First-principles data

PBEsol predicts that MoAl (Fd3̄m, No. 227) (remark: without LO-TO splitting) has a highest optical phonon frequency at Γ of 360 cm⁻¹.
r²SCAN+D3(BJ)-ATM predicts that Ba2SrAu3O6 (C2/m) has an E_f of -1.50 eV/atom.